Computed values

Co₄Si in I4/m (spins alternating (001) planes) was studied in HSE06 hybrid DFT, where its density of states within about 0.4 eV of the Fermi level equals 0.302 states/eV per atom and its largest spin moment on one atom equals 1.651 μB.

HfTa₂W₈ in C2/m (+1.5% uniaxial strain along [001], other dimensions held) was studied in HSE06 hybrid DFT, where its density of states within about 0.4 eV of the Fermi level equals 0.428 states/eV per atom, its energy relative to the unstrained cell equals 4.801 meV/atom and its uniaxial stress, positive in tension equals 6.118 GPa.

Within DFT (PBEsol), W₃MoN₄ in Fdd2 is found to have a density of states within about 0.4 eV of the Fermi level of 0.516 states/eV per atom and an energy relative to the Imm2 order of 0.667 meV/atom.

Within optB88-vdW, ZrIrAs in P4₂/mmc is found to have a density of states within about 0.4 eV of the Fermi level of 0.631 states/eV per atom.

Pt₇Ni₂ in P3̄1m (spins alternating (11-20) planes) was studied in DFT (PBEsol), where its density of states within about 0.4 eV of the Fermi level equals 1.557 states/eV per atom, its largest spin moment on one atom equals 0.674 μB and its energy relative to the ferromagnetic start equals 23.68 meV per Ni atom.

Within rev-vdW-DF2, GaAl₅N₅Sb in P3m1 (+0.75% biaxial strain in the (0001) plane) is found to have a density of states within about 0.4 eV of the Fermi level of 0.103 states/eV per atom, an energy relative to the unstrained cell of 1.559 meV/atom and a mean in-plane stress, positive in tension of 2.556 GPa.

NpSi₃ in P4/mmm was studied in DFT (PBEsol), where its density of states within about 0.4 eV of the Fermi level equals 1.135 states/eV per atom and its largest spin moment on one atom equals 2.327 μB.

Ti₂MnCdC in P4/mmm was studied in PBEsol+SOC, where its density of states within about 0.4 eV of the Fermi level equals 0.787 states/eV per atom.

Hf₃ZrC₂ in C2/m was studied in DFT (PBEsol), where its density of states within about 0.4 eV of the Fermi level equals 0.531 states/eV per atom and its energy relative to the R-3m order equals 0.284 meV/atom.

Within DFT-LDA, Ti₄Ir₂Si₃Ge in Amm2 is found to have a density of states within about 0.4 eV of the Fermi level of 0.578 states/eV per atom.

Within r2SCAN+rVV10, PdCrSe4 in P2/m (spins ferromagnetic) is found to have a density of states within about 0.4 eV of the Fermi level of 0.395 states/eV per atom, a spin polarisation near the Fermi level of 24.88 % and a largest spin moment on one atom of 2.933 μB.

Within r2SCAN meta-GGA, BaCaCu₈P₄ in C2/m (+1.5% biaxial strain in the (100) plane) is found to have a density of states within about 0.4 eV of the Fermi level of 0.331 states/eV per atom, an energy relative to the unstrained cell of 3.248 meV/atom and a mean in-plane stress, positive in tension of 2.076 GPa.

Within r2SCAN+SOC, NbTa₅Mo₆ in Immm is found to have a density of states within about 0.4 eV of the Fermi level of 0.726 states/eV per atom.

Ba₃Bi₂O₇ in I4/mmm was studied in WC, where its density of states within about 0.4 eV of the Fermi level equals 0.141 states/eV per atom.

Within DFT (PBEsol), Hf₅Ge₃ in P6₃/mcm (at 8 GPa) is found to have a density of states within about 0.4 eV of the Fermi level of 0.462 states/eV per atom.

Within r2SCAN meta-GGA, Y₃MnAl₃SiGe in P6̄ (spins ferromagnetic) is found to have a density of states within about 0.4 eV of the Fermi level of 0.428 states/eV per atom, a spin polarisation near the Fermi level of -24.70 % and a largest spin moment on one atom of 2.740 μB.

Within MS-PBEl, VWS₃Se in P3m1 (at 6 GPa) is found to have a density of states within about 0.4 eV of the Fermi level of 0.193 states/eV per atom, a spin polarisation near the Fermi level of -46.54 % and a largest spin moment on one atom of 0.896 μB.

RuCo₂Ni₂Si₁₀ in R3m (-2.4% biaxial strain in the (0001) plane) was studied in HISS, where its density of states within about 0.4 eV of the Fermi level equals 0.183 states/eV per atom.

LiTiPtGa in P4̄3m was studied in r2SCAN meta-GGA, where its density of states within about 0.4 eV of the Fermi level equals 0.400 states/eV per atom and its energy relative to the F-43m order equals 277.4 meV/atom.

In₄B₂N₅As in P3m1 was studied in HSE06 hybrid DFT, where its density of states within about 0.4 eV of the Fermi level equals 0.107 states/eV per atom.

Within DFT (PBEsol), Ti₂Rh₈Zn₃InGa₂ in I4/mmm is found to have a density of states within about 0.4 eV of the Fermi level of 0.254 states/eV per atom.

Within HSE06 hybrid DFT, Fe₂TlSe₃ in Cmcm (on the lattice of Fe2TlS3) is found to have a density of states within about 0.4 eV of the Fermi level of 0.346 states/eV per atom.

Cu₆Fe₂GeS₈ in P4̄m2 was studied in r2SCAN meta-GGA (remark: not the ground state), where its density of states within about 0.4 eV of the Fermi level equals 0.413 states/eV per atom, its spin polarisation near the Fermi level equals 24.55 % and its largest spin moment on one atom equals 3.261 μB.

Cr2O in Pbcn was studied in HSE06 hybrid DFT, where its density of states within about 0.4 eV of the Fermi level equals 0.343 states/eV per atom.